Computed values

1. Hf on Ga's site with added H near the interface of amorphous Al2O3 on amorphous InGa3Zn2O8, 2.2 Å into the amorphous InGa3Zn2O8 from interface 1: HSE06 (remark: one site in one model; not checked against measurements) H binding energy relative to interstitial H 5.5 Å into a-InGa₃Zn₂O₈, positive if bound, EF at the VBM of a-InGa₃Zn₂O₈ -0.18 eV, binding energy relative to interstitial H 5.5 Å into amorphous InGa₃Zn₂O₈, bound positive, midgap Fermi level of amorphous InGa₃Zn₂O₈ -0.18 eV, binding energy (positive if bound) relative to interstitial H 5.5 Å into the amorphous InGa₃Zn₂O₈, Fermi level at the CBM of amorphous InGa₃Zn₂O₈ -0.18 eV